Crystal & Space group & Method & Result \\
\hline
BaYAu & P4/nmm & r²SCAN & plasma frequency 2.17 eV; square root of the mean-square Fermi velocity 2.43 ×10⁵ m/s; resistivity–mean free path product (ρλ) 27.1 ×10⁻¹⁶ Ω m²; ħω_p,min 1.45 eV; largest principal plasma frequency 2.46 eV; product of resistivity and electron mean free path along the most favourable axis 21.5 ×10⁻¹⁶ Ω m² \\
Ba$_3$PtN & P2$_1$/m & r2SCAN+rVV10 & plasma frequency 0.49 eV; square root of the mean-square Fermi velocity 1.96 ×10⁵ m/s; resistivity–mean free path product (ρλ) 449 ×10⁻¹⁶ Ω m²; ħω_p,min 0.32 eV; largest principal plasma frequency 0.68 eV; product of resistivity and electron mean free path along the most favourable axis 257 ×10⁻¹⁶ Ω m² \\
Ca$_3$Pt$_6$Si$_2$ & Im-3m & r²SCAN & plasma frequency 2.81 eV; square root of the mean-square Fermi velocity 4.38 ×10⁵ m/s; resistivity–mean free path product (ρλ) 29.5 ×10⁻¹⁶ Ω m² \\
La$_2$Y$_3$N$_4$ & C2/m & r²SCAN & plasma frequency 2.77 eV; square root of the mean-square Fermi velocity 5.12 ×10⁵ m/s; resistivity–mean free path product (ρλ) 34.7 ×10⁻¹⁶ Ω m²; ħω_p,min 2.14 eV; largest principal plasma frequency 3.11 eV; product of resistivity and electron mean free path along the most favourable axis 26.1 ×10⁻¹⁶ Ω m² \\
Ba$_4$AgAu & C2/c & r2SCAN+rVV10 & plasma frequency 1.68 eV; square root of the mean-square Fermi velocity 2.52 ×10⁵ m/s; resistivity–mean free path product (ρλ) 48.2 ×10⁻¹⁶ Ω m²; ħω_p,min 1.53 eV; largest principal plasma frequency 1.77 eV; product of resistivity and electron mean free path along the most favourable axis 43.1 ×10⁻¹⁶ Ω m² \\
Ba8Sn2Sb & C2/m & r²SCAN & plasma frequency 0.86 eV; square root of the mean-square Fermi velocity 2.22 ×10⁵ m/s; resistivity–mean free path product (ρλ) 152 ×10⁻¹⁶ Ω m²; ħω_p,min 0.28 eV; largest principal plasma frequency 1.28 eV; product of resistivity and electron mean free path along the most favourable axis 68.3 ×10⁻¹⁶ Ω m² \\
BaSrAu & C2/m & r2SCAN+rVV10 & plasma frequency 1.13 eV; square root of the mean-square Fermi velocity 2.06 ×10⁵ m/s; resistivity–mean free path product (ρλ) 86.9 ×10⁻¹⁶ Ω m²; ħω_p,min 0.85 eV; largest principal plasma frequency 1.26 eV; product of resistivity and electron mean free path along the most favourable axis 73.0 ×10⁻¹⁶ Ω m² \\
BaScPd & P4/nmm & r²SCAN & plasma frequency 1.81 eV; square root of the mean-square Fermi velocity 2.67 ×10⁵ m/s; resistivity–mean free path product (ρλ) 44.0 ×10⁻¹⁶ Ω m²; ħω_p,min 1.07 eV; largest principal plasma frequency 2.08 eV; product of resistivity and electron mean free path along the most favourable axis 34.7 ×10⁻¹⁶ Ω m² \\
MnCo & Pm-3m & r²SCAN & plasma frequency 5.52 eV; square root of the mean-square Fermi velocity 4.26 ×10⁵ m/s; resistivity–mean free path product (ρλ) 7.50 ×10⁻¹⁶ Ω m² \\
Y4N2S & C2/m & r²SCAN & plasma frequency 1.91 eV; square root of the mean-square Fermi velocity 2.61 ×10⁵ m/s; resistivity–mean free path product (ρλ) 37.3 ×10⁻¹⁶ Ω m²; ħω_p,min 1.53 eV; largest principal plasma frequency 2.13 eV; product of resistivity and electron mean free path along the most favourable axis 29.6 ×10⁻¹⁶ Ω m² \\
Ba$_2$Sr$_3$Mg$_2$ & Cmmm & r²SCAN & plasma frequency 2.13 eV; square root of the mean-square Fermi velocity 3.71 ×10⁵ m/s; resistivity–mean free path product (ρλ) 44.3 ×10⁻¹⁶ Ω m²; ħω_p,min 1.08 eV; largest principal plasma frequency 2.55 eV; product of resistivity and electron mean free path along the most favourable axis 32.4 ×10⁻¹⁶ Ω m² \\
Sr$_9$In$_4$ & I4/m & r²SCAN & plasma frequency 0.97 eV; square root of the mean-square Fermi velocity 1.44 ×10⁵ m/s; resistivity–mean free path product (ρλ) 84.9 ×10⁻¹⁶ Ω m²; ħω_p,min 0.83 eV; largest principal plasma frequency 1.19 eV; product of resistivity and electron mean free path along the most favourable axis 57.7 ×10⁻¹⁶ Ω m² \\
Ba$_2$Au & C2/m & r2SCAN+rVV10 & plasma frequency 1.69 eV; square root of the mean-square Fermi velocity 2.58 ×10⁵ m/s; resistivity–mean free path product (ρλ) 48.9 ×10⁻¹⁶ Ω m²; ħω_p,min 1.38 eV; largest principal plasma frequency 1.85 eV; product of resistivity and electron mean free path along the most favourable axis 42.4 ×10⁻¹⁶ Ω m² \\
LaY2Cu & P4/mmm & r²SCAN & plasma frequency 3.17 eV; square root of the mean-square Fermi velocity 3.14 ×10⁵ m/s; resistivity–mean free path product (ρλ) 16.5 ×10⁻¹⁶ Ω m²; ħω_p,min 2.55 eV; largest principal plasma frequency 3.44 eV; product of resistivity and electron mean free path along the most favourable axis 14.6 ×10⁻¹⁶ Ω m² \\
CrNi5 & Amm2 & r²SCAN & plasma frequency 2.99 eV; square root of the mean-square Fermi velocity 1.65 ×10⁵ m/s; resistivity–mean free path product (ρλ) 11.0 ×10⁻¹⁶ Ω m²; ħω_p,min 2.81 eV; largest principal plasma frequency 3.14 eV; product of resistivity and electron mean free path along the most favourable axis 9.38 ×10⁻¹⁶ Ω m² \\
Sr$_2$CaAg & P4mm & r²SCAN & plasma frequency 2.84 eV; square root of the mean-square Fermi velocity 5.10 ×10⁵ m/s; resistivity–mean free path product (ρλ) 34.1 ×10⁻¹⁶ Ω m²; ħω_p,min 1.71 eV; largest principal plasma frequency 3.26 eV; product of resistivity and electron mean free path along the most favourable axis 27.1 ×10⁻¹⁶ Ω m² \\